First-principles data

La4Cu5Sb8 (#99); r2SCAN; energy of formation -0.76 eV per atom
Re3Se4Br (#2); HSE06; computed band gap 1.59 eV